[SevenNet-l3i5 (machine-learned potential)] chalcopyrite AGS, Au_Ag center, 1/8 substitution: substitution energy E_sub = 0.8 eV